Simulation summary

r²SCAN+rVV10 predicts that Ba3AgAs4 [Immm] has a ρλ along the worst axis of 701 ×10⁻¹⁶ Ω m². DFT (r2SCAN) gives Ti3Ru5P4 [Pm] a Ru–P nearest-neighbor distance of 2.29 Å and a Ti–P nearest-neighbor distance of 2.55 Å.